Computed values

PBEsol gives Au5Pt in No. 65 (-1.2% biaxial strain parallel to (100)) a lowest optical phonon at the zone centre (negative if imaginary) of 75.38 cm⁻¹. PBEsol predicts that TaAsP in P4/nmm has a lowest optical phonon at the zone centre (negative if imaginary) of 103.1 cm⁻¹, a resistivity from phonons at 300 K (in the basal plane) of 27.12 μΩ cm, a resistivity from phonons at 300 K (along c) of 59.26 μΩ cm, an electron-phonon coupling constant λ of 0.693 and an electrons' mean free path at 300 K of 4.195 nm. rVV10 predicts that Mo2SSe2Te3W in No. 8 (-3% biaxial strain parallel to (001)) has a lowest optical phonon at the zone centre (negative if imaginary) of 81.89 cm⁻¹. r²SCAN predicts that AsGaIn4Sb4 in No. 44 (pressure: 6 GPa) has a lowest optical phonon at the zone centre (negative if imaginary) of 20.46 cm⁻¹.